{"compound": "amorphous gallium-zinc oxide (2:1 Ga:Zn)", "system": "Ga atom (bonded to 5 O; 3.85 Å from the defect) at an O vacancy holding one H (charge -1; as H on metal; the missing O was bonded to 2 Ga and 2 Zn; nearest metals Ga at 1.1 Å, Ga at 1.7 Å, Zn at 2.5 Å, Ga at 3.2 Å and Zn at 3.4 Å)", "method": "LAK on r²SCAN geometries", "remark": "such values missed their lab check; a learned potential made the glass; metals trap two of the electrons, and in HSE06 such forms are almost never as stable as charge +1; includes a lasting rearrangement of the glass; the sign means little, as η is near 1", "quadrupole coupling C_Q of ⁷¹Ga [MHz]": 6.1}
{"compound": "Si-terminated NbSi2(10-12) with one Nb atom 4.1 Å below the surface replaced by C", "system": "C relaxes off the site", "method": "r²SCAN+rVV10 on rescaled rev-vdW-DF2 geometries", "remark": "the same calculation in rev-vdW-DF2 missed its lab check on pure metals", "substitution energy (C taken from gaseous CH4 minus 2 H2, Nb returned to solid Nb) [eV]": 7.41}
{"compound": "clean Ta(110) surface", "system": "surface Ta atom (bonded to 10 Ta; level with the surface's top heavy atom; one of 16 alike)", "method": "r²SCAN+rVV10", "shortest bond length Ta-Ta [Å]": 2.78, "longest bond length Ta-Ta [Å]": 3.29}
{"compound": "N on O's site in amorphous In-Ga oxide (In:Ga = 1:2)", "system": "at an O site originally bonded to Ga at 1.89 Å, Ga at 2.10 Å, In at 2.21 Å, In at 2.24 Å", "method": "DD-PBE0", "remark": "a learned potential made the glass; not checked against measurements, and a related check on crystals missed; a single hole may be bound too weakly; one site in one model", "transition level below conduction band (+1/0) [eV]": 1.05, "transition level below conduction band (0/-1) [eV]": 1.51, "transition level above valence band (+1/0) [eV]": 2.74, "transition level above valence band (0/-1) [eV]": 2.28}
{"compound": "dissociation of adsorbed CH3NH2 into adsorbed CH2NH2 and H on Mo(110)", "method": "harmonic transition-state theory on optB88-vdW//rev-vdW-DF2", "remark": "the same calculation in rev-vdW-DF2 missed its lab check on barriers", "log10 of the forward rate constant in s⁻¹ (200 °C)": 5.4, "log10 of the forward rate constant in s⁻¹ (300 °C)": 6.5, "log10 of the forward rate constant in s⁻¹ (400 °C)": 7.4, "log10 of the backward rate constant in s⁻¹ (300 °C, per site at unit coverages)": 2.1, "log10 of the reaction probability per collision from the gas (300 °C)": 0.0}
{"compound": "In2O3 (amorphous)", "system": "O atom (bonded to 3 In; to 4 In without the defect; 2.81 Å from the defect) at an O vacancy holding two H (charge +2; as one H on metal and a hydroxyl; the missing O was bonded to 4 In; nearest metals In at 2.0 Å, In at 2.3 Å, In at 2.4 Å, In at 3.0 Å and In at 3.7 Å)", "method": "LAK on r²SCAN geometries", "remark": "such values missed their lab check; a learned potential made the glass", "quadrupole coupling C_Q of ¹⁷O [MHz]": -3.12}
{"compound": "isolated P⁰–Ni⁰ atom pair", "system": "lowest electronic state found, spin-unrestricted", "method": "scalar-relativistic r²SCAN", "expectation value of S² (0.5 Å apart)": 0.76, "expectation value of S² (0.6 Å apart)": 0.76, "expectation value of S² (0.7 Å apart)": 0.77, "expectation value of S² (0.8 Å apart)": 3.76, "expectation value of S² (0.9 Å apart)": 3.76, "expectation value of S² (1 Å apart)": 3.76}
{"compound": "clean Ru(0001) surface", "system": "reaction [C2H5S]* + HfCp(NMe2)3 → NMe2* + [C2H5S]Hf(C5H5)(NMe2)2 (HfCp(NMe2)3 = (cyclopentadienyl)tris(dimethylamido)hafnium) at a full inhibitor layer of ethanethiol (bound by EtSH → C2H5S* + ½ H2; 6.3 per nm²), less one molecule per cell,, 1.57 nm² cell", "method": "optB88-vdW//r²SCAN+rVV10", "remark": "not checked against measurements; from a constrained structure, not a true saddle", "transition-state energy (relative to the separated reactants) [eV]": 3.79, "activation barrier (from the adsorbed state) [eV]": 4.64}
{"compound": "gaseous NHiPr", "system": "name: isopropylaminyl radical", "method": "ωB97X-D3(BJ)", "shortest C-H bond length [Å]": 1.092, "longest C-H bond length [Å]": 1.104, "shortest C-C bond length [Å]": 1.524, "longest C-C bond length [Å]": 1.536, "C-N bond length [Å]": 1.444, "N-H bond length [Å]": 1.026}
{"compound": "aqueous species CrO3F⁻", "system": "tetrahedral, singlet", "method": "B3LYP-D4/C-PCM with no outer waters", "bond length from Cr to F [Å]": 1.778, "bond length from Cr to oxo [Å]": 1.597}
{"compound": "gaseous WI2", "system": "name: tungsten diiodide", "method": "ωB97M-V//ωB97X-D3(BJ)", "remark": "not checked against measurements", "vertical ionization energy [eV]": 7.92, "adiabatic ionization energy [eV]": 7.84, "adiabatic electron affinity [eV]": 2.35}
{"compound": "W in place of one Al atom 4.7 Å below the Al(111) surface", "method": "RPBE on rescaled rev-vdW-DF2 geometries", "remark": "the same calculation in rev-vdW-DF2 missed its lab check on pure metals", "substitution energy (W taken from solid W, Al returned to solid Al) [eV]": -0.36}
{"compound": "B2H6 on a-Si3N4 with 4.3 NH2 and 4.3 NH per nm²", "system": "coverage 0.86 per nm², reacted: 1 of its B on 1 N, rearranged, and in the adsorbate 1 B-H bond opened", "method": "RPBE-D3//r²SCAN+rVV10", "remark": "not checked against measurements; one small patch, and a learned potential made the glass; the surface is metastable, as it has a lower form; other products may be lower", "reactive adsorption energy from the gas (negative if exothermic) [eV]": -0.98}
{"compound": "low quartz (silica)", "system": "Al–H defect pair (Al_Si–H_i), charge -1, spin 1/2, about C1 symmetry", "method": "PBEsol on HSE06 geometries", "remark": "this charge is never the stable one", "net spin on all the Al atoms [electrons]": 0.00, "net spin on all the H atoms [electrons]": 0.79, "net spin on all the O atoms [electrons]": 0.20, "net spin on all the Si atoms [electrons]": 0.01}
{"compound": "oxidation of the Si–H bond in SiH2F-H by HO2⁻ in water", "system": "3 further explicit waters, etchant at 1 mol/L, multistep oxidation", "method": "PBE0-D3(BJ)/SMD//B3LYP-D4", "remark": "this method missed its lab check", "Gibbs energy barrier at 25 °C (largest rise from the reactants or any minimum reached first) [kJ/mol]": 54.8, "log10 of the Eyring rate per bond in s⁻¹ (25 °C, 1 mol/L of etchant)": 3.2}
{"compound": "gaseous TiO(OH)", "system": "name: hydroxooxotitanium", "method": "ωB97X-D3(BJ)", "harmonic wavenumber (mode 1 of 6 in ascending order) [cm-1]": 120, "harmonic wavenumber (mode 2 of 6 in ascending order) [cm-1]": 413, "harmonic wavenumber (mode 3 of 6 in ascending order) [cm-1]": 437, "harmonic wavenumber (mode 4 of 6 in ascending order) [cm-1]": 685, "harmonic wavenumber (mode 5 of 6 in ascending order) [cm-1]": 1043, "harmonic wavenumber (mode 6 of 6 in ascending order) [cm-1]": 3988}
{"compound": "gas-phase dissociation IrCp(C2H4) → IrCp + C2H4", "method": "CCSD(T)//ωB97X-D3(BJ)", "remark": "not checked against measurements", "bond dissociation energy at 0 K [eV]": 2.97}
{"compound": "reaction SbO2Br(g) + e⁻ → SbO2⁺(g) + Br⁻(g) + e⁻", "method": "PBE0-D3(BJ)//ωB97X-D3(BJ)", "remark": "not checked against measurements; a ground state's spin is unsure", "thermochemical threshold energy at 0 K [eV]": 8.74}
{"compound": "perovskite GdAlO3", "system": "stress-free, space group Pnma, pseudocubic axes a ≤ b ≤ c, single domain at 0 K and fixed strain", "method": "DFT-PBEsol", "lowest principal static permittivity": 16.8, "middle principal static permittivity": 17.4, "highest principal static permittivity": 18.3}
{"compound": "gas-phase ion-pair dissociation e⁻ + HC3N → CHCC⁻ + N⁺ + e⁻", "system": "parent molecule: cyanoacetylene", "method": "PBE0-D3(BJ)//ωB97X-D3(BJ)", "remark": "not checked against measurements; a ground state's spin is unsure", "thermochemical threshold energy at 0 K [eV]": 21.01}
{"compound": "interstitial O2 molecule in a-InGaO with In:Ga = 3:1", "system": "at a site beside a void where it rests at charge 0 as a triplet O2 molecule, with O bonded to In at 2.64 Å, and O bonded to no metal", "method": "HSE06 (relaxed in HSE06)", "remark": "a learned potential made the glass; not checked against measurements, and a related check on crystals missed; one site in one model", "transition level below conduction band (0/-2) [eV]": 0.37, "transition level below conduction band (0/-1) [eV]": 0.56, "transition level below conduction band (-1/-2) [eV]": 0.19}
{"compound": "amorphous indium-zinc oxide (1:2 In:Zn)", "system": "Zn atom (neighbours O at 1.88, 1.90 and 1.97 Å; H at 1.66 Å; nearest metal Zn at 2.77 Å; 1.66 Å from the defect) at interstitial H (charge 0; as H on metal; nearest metals Zn at 1.7 Å, In at 2.2 Å, Zn at 2.3 Å, Zn at 2.7 Å and In at 3.2 Å)", "method": "DFT-r2SCAN", "remark": "a learned potential made the glass; the structure isn't a minimum in HSE06; this form is never the stable one in HSE06", "net s spin on the atom (in its PAW sphere) [electrons]": -0.011, "net p spin on the atom (in its PAW sphere) [electrons]": 0.024, "net d spin on the atom (in its PAW sphere) [electrons]": 0.071}
{"compound": "the reaction CH3CH2CHC* → CH3CHCHC* + H* on Al-terminated θ-CuAl2(001)", "method": "rev-vdW-DF2", "remark": "this method missed its lab check", "activation barrier from the adsorbed reactant [eV]": 0.91}
{"compound": "Ca-doped m-HfO2 (P21/c), 3.12 cat% Ca, with 1.56% compensating O vacancies", "system": "clamped to the polar phase's (111) plane at +2% biaxial strain, in its own lowest orientation, one quasi-random Hf31CaO63 cell", "method": "HSE06 on r²SCAN+rVV10 geometries", "remark": "not checked against measurements", "calculated band gap (counting any defect levels) [eV]": 5.26}